Simulation summary

transition-state theory on optB88-vdW//r2SCAN+rVV10 gives the reaction [C2H6N]* + HfCl4 → Cl* + [C2H6N]HfCl3 at a full inhibitor layer of tris(dimethylamino)(methyl)silane (bound by SiMe(NMe2)3 → SiC5H15N2* + C2H6N*; 1.3 per nm²) on bare (110) face of tungsten (lateral cell area 1.48 nm², under 10 Pa of gas) (remark: not checked against measurements; an unconfirmed saddle; with estimated vibrations) a common logarithm of the net per-site reaction rate in s⁻¹ at 150 °C, competition from other reactions ignored of -14.5, a common logarithm of the net per-site reaction rate in s⁻¹ at 250 °C, competition from other reactions ignored of -12.0 and a common logarithm of the net per-site reaction rate in s⁻¹ at 350 °C, competition from other reactions ignored of -10.3.